First-principles data

Crystal & Symmetry & Method & Result \\
\hline
Y2InTe4 & R-3m, no. 166 & optB86b-vdW & enthalpy of formation -1.04 eV/atom \\
ordered CdSb0.5As0.5(010) slab & Pca2_1, no. 29 & r²SCAN+rVV10 & ionization potential (IP) 4.65 eV \\